Simulation summary

Compound & System & Method & Remark & Harmonic wavenumber [cm-1] \\
\hline
α-cristobalite SiO2(101) with 4.9 single silanols per nm² & loss peak (mostly the O-H stretch of hydrogen-bonded OH bonded to Si) in the infrared difference spectrum (after less before, reacting groups only, field normal to the surface, 20 cm-1 line width) of the step O-Hf(C5H5)2Cl* + H2O → O-Hf(C5H5)2(OH)* + HCl (earlier: HfCp2Cl2 binds at O-H and loses Cl as HCl), 1.6 nm² cell & r2SCAN+rVV10 & such values missed their lab check in r2SCAN+rVV10; the product may have lower forms & 3558 \\
Si(110) slab with H atoms on the remaining surface sites & band of the scissor of PH2 bonded to Ge (one mode per cell) at the reacting site after the step PH3(g) → PH2* + H* (at two bonded surface atoms (bare Ge and bare Ge)), in-plane cell area of 1.3 nm² & DFT-PBEsol & the product may have lower forms & 1020 \\